Simulation summary

Calculations on interstitial Ca in CaCuN (space group P42/mmc) with r2SCAN with HSE06 band edges (remark: further charges may be stable) yield an ε(2+/1+) − Ev of 1.33 eV, an Ec − ε(2+/1+) of 0.06 eV, an ε(1+/0) − Ev of 1.37 eV and an Ec − ε(1+/0) of 0.01 eV.